At the r2SCAN+rVV10 level, wurtzite Al0.67Sc0.33N with P on 2.08% of the anion sites (stress-free, one quasi-random Al32Sc16PN47 cell) shows a (Z*_11 + Z*_22)/2 of P, mean, with axis 3 along c of -1.82 e and a mean transverse (Born) effective charge Z*_T of P for displacement and polarization along c of -2.74 e.

At the optB88-vdW//r2SCAN+rVV10 level, MoO2Cl2 adsorbed on a full inhibitor layer of iodoethane (bound by EtI + H* → C2H5* + HI; 4.5 per nm²), less one molecule per cell, on amorphous Al2O3 surface bearing 7.2 OH groups per nm² (1.11 nm² cell) (remark: not checked against measurements; one patch of a glass that a learned potential made; the slab has a lower form) shows an energy change on adsorption of the intact molecule (negative if bound) of -1.07 eV.

At the B3LYP-D4/C-PCM with no outer waters level, aqueous [In(C2H2O2S)(H2O)4]⁺ (distorted octahedral, singlet, ligand bound by 1 carboxyl O and 1 thiol S; ligand, in any protonation state: thioglycolate) shows a harmonic wavenumber of the highest-frequency mode of 3808 cm-1.

At the HSE06-D3(BJ)//r2SCAN+rVV10 level, the reaction Zr* + 4 F* + 2 SiBr4(g) → Zr vacancy + ZrF2Br2(g) + 2 SiFBr3(g) at a top Zr atom (originally bonded to 6 F) on beta-ZrF4 (100) (1.54 nm² cell) (remark: r2SCAN+rVV10 missed its lab check on which materials etch) shows an energy of the overall reaction per atom removed of 2.53 eV.